DFT results

compound; space group; case; functional; result
orthorhombic Pb3ZrTi2O9 (lead zirconium titanium oxide); Pmm2; (010) facet, top layer ZrO2, then PbO, from the bulk band edges; r²SCAN; electron affinity 2.73 eV
Ba2SiSe4; P21/m; Si vacancy; r²SCAN+rVV10 with HSE06 band edges; "unpaired-spin count for q = +2 0.00; unpaired-spin count for q = +1 1; unpaired-spin count for q = 0 0.00; unpaired-spin count for q = -2 0.00; unpaired-spin count for q = -3 1; unpaired-spin count for q = -4 0.00"
monoclinic CaLaAl3O7 (calcium lanthanum aluminum oxide); P21; (10-1) facet, top layer O, then CaAlO; r²SCAN; "occupied surface-state level above the bulk VBM 0.72 eV; onset of empty surface states below the bulk CB edge 0.13 eV; directionally averaged tensile surface stress 0.1 N/m"
α-La2S3; -; O incorporated on the S sublattice, Wyckoff 4c, x = 0.01, y = 0.25, z = 0.39; DD-RSH-CAM; "(+/0) donor level above the valence band 0.36 eV; (+/0) donor level below the conduction band 1.55 eV"